the Σ9 (221)[1-10] symmetric tilt grain boundary in bcc W was studied in PBEsol + Landauer transport (remark: the same calculation in r2SCAN missed its lab check; may not be converged), where its specific resistance equals 1.69 fΩ m², its 1 − T̄ (T̄ = mean electron transmission probability) equals 60.8 % and its Landauer conductance per unit area equals 0.3600 ×10¹⁵ S/m².
Within PBEsol + Landauer transport, an asymmetric 57° grain boundary in hexagonal close-packed ruthenium with boundary planes (6 -1 -5 -9)/(-2 5 -3 -11) (remark: the same calculation in r2SCAN missed its lab check) is found to have a specific resistance of 0.688 fΩ m², a mean electron reflection probability for incidence from the (6 -1 -5 -9) grain of 53.8 %, a mean electron reflection probability for incidence from the (-2 5 -3 -11) grain of 55.1 % and a Landauer conductance per unit area of 0.7908 ×10¹⁵ S/m².
the Σ75 (7-51)[11-2] symmetric tilt grain boundary in fcc Ir was studied in r²SCAN + Landauer transport (remark: this method missed its lab check), where its specific resistance equals 0.475 fΩ m², its 1 − T̄ (T̄ = mean electron transmission probability) equals 49.1 % and its Landauer conductance per unit area equals 1.033 ×10¹⁵ S/m².
Within PBEsol + SOC + Landauer transport, the Σ5 (310)[001] symmetric tilt grain boundary in bcc Ta (remark: the same calculation in r2SCAN missed its lab check) is found to have a specific resistance of 1.23 fΩ m², a 1 − T̄ (T̄ = mean electron transmission probability) of 68.8 % and a Landauer conductance per unit area of 0.5598 ×10¹⁵ S/m².
Within PBEsol + Landauer transport, 2 atomic planes of hcp Ti(0001) sandwiched between two fcc Ir(111) electrodes (listed from the bottom up, matched at 16:13:16 surface cells, strained by up to 1.8%, each crystal's close-packed rows turned from the last one's by 14° then 14°, the two leads aligned) (remark: the same calculation in r2SCAN missed its lab check on sharp joins of pure metals; an idealized interface; a layer is distorted or partly rebuilt; its magnetic state is unsure; a lower structure may exist) is found to have a specific resistance of 1.64 fΩ m², a 1 − T̄ (T̄ = mean electron transmission probability) of 75.9 % and a Landauer conductance per unit area of 0.4633 ×10¹⁵ S/m².